First-principles data

- initially bare Cu(111), then modified (added Cl: 4.6 per nm²), recoil ejection of Cl from the surface, kick along the outward normal to the Cl atom, which has 3 Cl-Cu bonds to the surface and is outermost, 0.66 nm² cell at 0 K: r2SCAN molecular dynamics (remark: not checked against measurements) outward kinetic energy of escaped chlorine (estimated, 3.74 eV recoil) 0.14 eV, outward kinetic energy of escaped chlorine (estimated, 5.138 eV recoil) 1.58 eV
- Br-covered Ir(111) at a coverage of 15.7 Br atoms/nm², starting from the clean surface, A = 0.76 nm² per surface cell: RPBE//r2SCAN+rVV10 (remark: a rebuilt layer, which a real surface needn't reach; r2SCAN+rVV10 missed its lab check on level shifts) WF 6.25 eV, change in work function from the unmodified surface 0.89 eV
- diamond cubic Si (space group No. 227), Se-vacancy complex (Se_Si–V_Si), charge +1, spin 1/2, about Cs symmetry, nucleus: Si with 4 Si at 2.36 Å, 3.81 Å from the atom with the most spin: PBEsol on HSE06 geometries spin density integrated over the atom's Voronoi cell 0.034 electrons
- amorphous InGaZnO4, O atom (bonded to 2 In and 2 Ga; to 1 In and 2 Ga without the defect; 3.16 Å from the defect) at interstitial H (charge -1; as a hydroxyl; nearest metals In at 2.4 Å, Zn at 2.5 Å, Ga at 2.6 Å, Zn at 2.9 Å and In at 3.0 Å): HSE06 on r2SCAN geometries (remark: such values missed their lab check; a learned potential made the glass; the structure isn't a minimum in HSE06; it may ionize in a larger cell; metals trap two of the electrons, and in HSE06 such forms are almost never as stable as charge +1) ¹⁷O quadrupolar coupling constant C_Q -2.54 MHz
- CHNH* → CNH* + H* on Al/Ni-terminated NiAl(110): harmonic transition-state theory on RPBE//rev-vdW-DF2 log10 of the rate constant of the forward reaction in s⁻¹ at 200 °C 2.8, log10 of the rate constant of the forward reaction in s⁻¹ at 300 °C 4.6, log10 of the rate constant of the forward reaction in s⁻¹ at 400 °C 5.9, common logarithm of the rate constant of the back reaction in s⁻¹ per site, at 300 °C and unit coverages 6.7
- reaction Rh(C2H4)2(Cp)* → Rh(C2H4)2* + (Cp)* on Rh(111): r2SCAN+rVV10//rev-vdW-DF2 (remark: this method puts whole depositions too far uphill; the slab's lower magnetic state isn't used) energy change of the surface reaction, each species adsorbed on its own -2.10 eV
- non-crystalline SiO2 bearing 4.1 fluorine atoms per nm², etch step (*O)SiF3 + COF2(g) → *OCOF + SiF4(g) (COF2 breaking the last Si-O back bond; once the site has reacted with 1 HF), Si center with bond distances of 1.56, 1.57 and 1.57 Å to F and 1.61 Å to O before reaction, 1.61 Å bond cleaved, 1.45 nm² simulation cell: transition-state theory on r2SCAN+rVV10 (remark: this method missed its lab check on barriers; one patch of a glass that a learned potential made; one site of one small amorphous model; the surface is metastable, as it has a lower form) log₁₀[r(1 Torr, 25 °C)/s⁻¹] for reaction from the gas phase (r per free site) -16.3, log₁₀[r(1 Torr, 250 °C)/s⁻¹] for reaction from the gas phase (r per free site) -9.3, log₁₀[r(1 Torr, 600 °C)/s⁻¹] for reaction from the gas phase (r per free site) -5.4, log10 k (k in s⁻¹, reaction from the adsorbed state, 25 °C) -10.0, log10 k (k in s⁻¹, reaction from the adsorbed state, 250 °C) -1.4, log10 k (k in s⁻¹, reaction from the adsorbed state, 600 °C) 3.2
- the gas-phase dissociative ionization e⁻ + Co(CO)3 → Co(CO)2⁺ + CO + 2 e⁻: PBE0-D3(BJ)//ωB97X-D3(BJ) (remark: not checked against measurements) reaction threshold energy from thermochemistry at 0 K 8.28 eV
- amorphous mixed oxide of indium, gallium and zinc in the atomic proportions 4:2:3, O atom (bonded to 1 In and 3 Zn; 3.74 Å from the defect) at an O vacancy holding one H (charge -1; as H on metal; the missing O was bonded to 1 In, 1 Ga and 2 Zn; nearest metals Zn at 1.6 Å, In at 2.0 Å, In at 2.2 Å, Zn at 2.3 Å and Ga at 3.0 Å): LAK on r2SCAN geometries (remark: such values missed their lab check; a learned potential made the glass; it may ionize in a larger cell; metals trap two of the electrons, and in HSE06 such forms are almost never as stable as charge +1) ¹⁷O quadrupolar coupling constant C_Q -3.13 MHz
- gas-phase DEA reaction CrO2(NH2)2 + e⁻ → CrO(NH2)2 + O⁻: ωB97M-V//ωB97X-D3(BJ) (remark: not checked against measurements; unsure, as CCSD(T) disagrees; the double hybrid and the other functionals disagree; a structure keeps a stray imaginary mode) reaction threshold energy from thermochemistry at 0 K 2.79 eV
- CH3N(CH3)CH2CNCH3 adsorbed on Si-terminated CoSi2(111): RPBE//rev-vdW-DF2 (remark: the same calculation in rev-vdW-DF2 missed its lab check) reaction energy to form it from the gases CH4, NH3 and H2 6.70 eV
- non-crystalline Al2O3 carrying 7.2 fluorine atoms per nm² of surface, F atom (bonded to W, and to Al of the surface; one of 3 alike) of intact adsorbed WF6, surface concentration Γ = 0.90 nm⁻²: PBEsol ΔSCF on r2SCAN+rVV10 geometries (remark: not checked against measurements; one small patch, and a learned potential made the glass; the surface is metastable, as it has a lower form; a bond of the surface opens) F 1s core-level shift with respect to W-bound F in gaseous WF6 -0.81 eV
- amorphous In-Ga-Zn oxide (In:Ga:Zn = 1:4:1), Ga atom (bonded to 4 O; 2.79 Å from the defect) at an O vacancy holding two H (charge +2; as one H on metal and a hydroxyl; the missing O was bonded to 1 In and 2 Ga; nearest metals Ga at 1.6 Å, Ga at 2.0 Å, In at 2.6 Å, Ga at 3.2 Å and Ga at 3.3 Å): LAK on r2SCAN geometries (remark: such values missed their lab check; a learned potential made the glass) ⁷¹Ga quadrupolar coupling constant C_Q 17.5 MHz
- methanol on the bare TiN(100) surface, 0.86 intact molecules per nm²: r2SCAN+rVV10 (remark: this method missed its lab check; the program warned about an electronic state) energy of adsorption, negative when adsorption is favorable -0.84 eV
- gaseous ZrCl2(OH)2⁺, doublet, cation of: dichlorodihydroxozirconium: ωB97X-D3(BJ) Zr Hirshfeld charge 1.01 e, q_Hirshfeld per Cl atom 0.08 e, q_Hirshfeld per OH ligand -0.09 e, spin population (Hirshfeld) of the zirconium atom 0.00, Hirshfeld Nα − Nβ for each Cl atom 0.50, Hirshfeld Nα − Nβ for each hydroxo ligand 0.00
- SiCl3N(CH3)2 adsorbed on the (111) facet of NiSi2 with Si as the terminating layer: rev-vdW-DF2 change in zero-point energy upon adsorption 0.02 eV, sum of net atomic Bader charges over the adsorbate -0.01 e, ΔΦ upon adsorption (1 adsorbate per 1.15 nm²) -0.22 eV, ω_max of the adsorbate (harmonic) 3027 cm^-1
- SiI* + H* → HI* + Si* on an Co/Si-terminated CoSi(100) slab: optB88-vdW//rev-vdW-DF2 (remark: not checked against measurements) energy change of the surface reaction, each species adsorbed on its own 1.19 eV
- gas-phase reaction Ta(NEt)(OEt)3 → Ta(NEt)(OEt)2 + OEt: r2SCAN-D4//PBE0-D3(BJ) (remark: not checked against measurements) reaction enthalpy for bond cleavage at 298 K 452.2 kJ/mol
- Ge-H bond cleavage in Ge(SiH3)F2-H (a cluster model of SiGe) by F⁻ in aqueous solution, 3 additional explicit H₂O, etchant at 1 mol L⁻¹, associative reaction path: LC-ωPBE-D3(BJ)/SMD//B3LYP-D4 (remark: this method missed its lab check) reactant-complex free energy at 25 °C, referenced to the free reactants 39.0 kJ/mol, G(adduct intermediate) − G(separated reactants) at 25 °C 11.8 kJ/mol, Gibbs energy of the second transition state relative to the separated reactants (Ge-O forms, Ge-H breaks and 3 H transfers, 25 °C) 145.7 kJ/mol, Gibbs energy ΔG of the post-reactive complex relative to the reactants at infinite separation (25 °C) -18.9 kJ/mol
- HfO2(-111) (monoclinic, hydroxylated, 2.3 terminal OH nm⁻² + 2.3 bridging OH nm⁻²), surface Hf atom (bonded to 6 O, and to N of the adsorbate; 1.8 Å below the adsorbate-free surface's top heavy atom) beside intact adsorbed BuNH2, surface concentration Γ = 0.76 nm⁻²: r2SCAN ΔSCF on r2SCAN+rVV10 geometries (remark: its lab check passed, but had no case like this; less sure for a transition metal in a compound) Hf 4f7/2 binding energy shift relative to the substrate peak 0.07 eV, initial-state contribution to the substrate-referenced hafnium 4f7/2 binding-energy shift 0.02 eV, Hf 4f7/2 core-level shift from the substrate line (final-state part only) 0.05 eV
- cluster of 6 Ir atoms on freestanding single-layer MoS2 with one S vacancy per 16 top-layer S sites, lowest-energy isomer identified, without surface reaction: r2SCAN+rVV10 (remark: this method missed its lab check; each separated part has a vacancy of its own; rests on an intact structure that is metastable against reacting with the surface) detachment energy of one atom to an isolated adatom -0.52 eV
- GeSi3 (space group P-4m2), Nb on Ge's site, an ordered alloy, with the pure elements as reservoirs: r2SCAN with HSE06 band edges (remark: not checked against measurements) ΔHf (EF = E_VBM + Eg/2) 3.05 eV, energetically most favorable charge state, Fermi level halfway between VBM and CBM 0.00 e
- the gas-phase reaction WF3 → WF2 + F: a collision-limit estimate on CCSD(T)//PBE0-D3(BJ) with Lindemann falloff (remark: not checked against measurements; spin-orbit coupling is treated only roughly; a ground state's spin is unsure) lg(k_upper / s⁻¹) at 300 °C, 100 Pa of N2 -33.2
- Al(111) (clean surface), surface Al atom (bonded to 6 Al, and to F of the adsorbate; 0.4 Å above the adsorbate-free surface's top heavy atom) beside reacted CF2 (split into CF (on Al) and F (on Al)), surface concentration Γ = 0.91 nm⁻²: r2SCAN ΔSCF on r2SCAN+rVV10 geometries (remark: its lab check passed, but had no case like this; other products may be lower) Al 2p3/2 BE (vs. EF, one-point calibration to experiment) 72.93 eV, Al 2p3/2 binding energy shift relative to the substrate peak 0.28 eV, initial-state contribution to the substrate-referenced aluminum 2p3/2 binding-energy shift 0.00 eV, Al 2p3/2 core-level shift from the substrate line (final-state part only) 0.28 eV